Computed values

We ran HSE06 on Ag on Hf's site in monoclinic HfO2 (space group P21/c) (charge 0, spin 1/2, about C1 symmetry, nucleus: Ag with 4 O at 1.94 to 2.01 Å, part of the defect, 3.0 Å from the atom with the most spin) and found that its spin density integrated over the atom's Voronoi cell is 0.004 electrons and its d contribution to the site's PAW-sphere spin magnetisation is 0.004 electrons.

When a substitutional W impurity at the Hf site paired with a substitutional La impurity at the Zr site in ordered Hf0.5Zr0.5O2 (space group Pc, no. 7) (polar orthorhombic phase, Hf and Zr in alternate (001) planes, charge -2, spin 3/2, about C1 symmetry, nucleus: Hf with 7 O at 2.04 to 2.25 Å, 3.41 Å from the atom with the most spin) is calculated with DD-PBE0 on HSE06 geometries, the spin density integrated over the atom's Voronoi cell is 0.009 electrons.